First-principles data

tetraphosphorus tetrasulfide (P21, #4) by r2SCAN+D4 => ρ 2.12 g/cm3; vs expt.: P4S4 (phase not stated): density 2.22 g/cm³ (298 K)
Li2CoOS (P4/mmm, #123) by r²SCAN => ρ 3.58 g/cm3, formation energy ΔEcp relative to the most competing phases 95 meV/atom, atomization energy per atom 4.07 eV per atom